Simulation summary

Crystal	Symmetry	Method	Remark	ΔEf [eV atom⁻¹]
BeZn3Se4	R3m	AM05	doubtful: it includes the strain energy of another functional's geometry	-0.66